Computed values

compound  symmetry  case  method  remark  result
Cs2RbMg3H9  R-3m, No. 166  -  r²SCAN  -  unit cell dimension a 6.148 Å; lattice constant c 22.18 Å; calculated density 2.974 g/cm³; avg. NN distance rNN 2.217 Å
MgCuO2  P4/mmm, No. 123  -  r²SCAN  without LO-TO splitting  highest phonon wavenumber at q = 0 (without LO–TO splitting) 720 1/cm
SrNa6F8  R-3, No. 148  -  LDA  doubtful: it includes the strain energy of another functional's geometry  formation enthalpy -3.02 eV per atom
RbScGeCl6  P312, No. 149  -  GW (G0W0 from PBE)  -  theoretical lowest direct band-gap energy E_dir 5.811 eV
TlK4CuO2S  P4/mmm, No. 123  -  r²SCAN  doubtful  hole effective mass mh* harmonically averaged over directions 4.238 m_0
LiGeP  R3m, No. 160  -  GGA-PBEsol  -  formation enthalpy -0.33 eV per atom
GaAl7N8  P3m1  -  GGA-PBEsol  without LO-TO splitting  highest phonon wavenumber at q = 0 (without LO–TO splitting) 854 1/cm
NaScGeO4  I-4, No. 82  -  GGA-PBEsol  without LO-TO splitting  highest phonon wavenumber at q = 0 (without LO–TO splitting) 812 1/cm
BaMg2Se3  Immm, No. 71  -  GGA-PBEsol  -  highest Γ-point phonon frequency of the simulation cell 285.2 1/cm
CaAg5  F-43m, No. 216  -  HSE  -  theoretical band-gap energy 0.00 eV
CaLaAuGa  F-43m, No. 216  -  rSCAN  -  density of electronic states g(E) within roughly 0.2 eV on either side of the Fermi level 0.593 states/eV per atom; average Fermi velocity 5.174 10⁵ m/s
Ti2PdZn  I4/mmm  -  HSE  -  formation enthalpy -0.33 eV per atom
Sr3AlO4F  I4/mcm, No. 140  -  r2SCAN+D3(BJ)-ATM  -  formation enthalpy -3.40 eV per atom
LiCa2AgBr6  R3, No. 146  uniaxial strain ∥ [1-100]: +4.5%, transverse dimensions constant  HSE  -  avg. NN distance rNN 2.796 Å; shortest Br–neighbor distance in the first coordination shell 2.685 Å; distance from Br to its farthest first-shell neighbor 3.271 Å
EuSb2O4I  P4/mmm  -  LDA+U  -  magnetization M 0.75 μB per atom
Sr3Lu2Ag2O5Se2  I4/mmm, No. 139  -  GGA-PBEsol  -  elastic-constant Debye temperature TD 289.8 K